Computed values

GLLB-SC run on BeZn4Se5 (space group I-4) finished: hole eff. mass (directional harmonic avg.) = 0.313 m_0
PET-OMAD-S (machine-learned potential) run on GaAl4P4Bi (space group R3m, No. 160) finished: lowest zone-center optical phonon frequency (negative if imaginary) = 35.53 cm⁻¹
HSEsol run on Xe (xenon) (space group Fm-3m, No. 225) (remark: doubtful: the result may owe much to the strain of another method's geometry) finished: hole eff. mass (directional harmonic avg.) = 1.981 m_0
WC run on Am (americium) (space group I4/mmm, No. 139) finished: net magnetic moment μ = 0.00 μB per atom
DFT (PBEsol) run on titanium cobalt ruthenium silicide Ti2CoRuSi2 (space group R3m, No. 160) finished: density of electronic states g(E) within roughly 0.2 eV on either side of the Fermi level = 0.705 states/eV per atom
MACE-MPA-0 (machine-learned potential) run on CrRh intermetallic (space group R-3m, No. 166) (remark: not the ground state) finished: Debye temperature from elastic wave velocities = 475.3 K
hybrid DFT (HSE06) run on InNbO4 (indium niobate) (space group P2/c, No. 13), +1% equibiaxial strain in (001) finished: theoretical energy band gap = 4.81 eV
HSE06+D3 run on ZrSn2S4Se2 (space group C2/m, No. 12), -1.5% equibiaxial strain in (001) finished: largest S–ligand distance in the first coordination shell = 2.580 angstrom, perpendicular strain ε⊥ along the (001) normal = 0.891 %
hybrid DFT (HSE06) run on cesium magnesium cadmium antimonide CsMg3CdSb3 (space group Pmm2, No. 25) finished: theoretical direct band gap = 1.205 eV
AM05+SOC run on 1T-vanadium diselenide, at 1 gigapascals finished: theoretical energy band gap = 0.00 eV
hybrid DFT (HSE06) run on MoCr4Al (space group F-43m) finished: ΔHf = 0.66 eV atom⁻¹
HSEsol run on rubidium cobalt hydride Rb3CoH6 (space group Fm-3m, No. 225) finished: cell volume per atom = 14.8 Å3/atom